Computed values

Calculations on BaSrCaTcO6 (I-4) with DFT-LDA (remark: doubtful: it includes the strain energy of another functional's geometry) yield a ΔE_mix vs. I4/m Ba2CaTcO6 and I4/m Sr2CaTcO6 of 8.269 meV atom⁻¹.
Calculations on tetragonal ordered Ba1.5Sr0.5CaTcO6 (P-4) with MS1 (remark: doubtful: it includes the strain energy of another functional's geometry) yield a ΔE_mix vs. I4/m Ba2CaTcO6 and I4/m Sr2CaTcO6 of 5.226 meV atom⁻¹.